Computed values

1. O<sub>50</sub>Pb<sub>29</sub> in Pm, spin polarization neglected: r²SCAN+rVV10 calculated electronic band gap 0.15 eV
2. Cs<sub>2</sub>Li<sub>2</sub>O<sub>4</sub>Ti in P-1: r2SCAN crystal density 4.24 g/cc, energy above the convex hull of competing phases -14 meV per atom, crystal binding energy relative to isolated atoms 4.71 eV/atom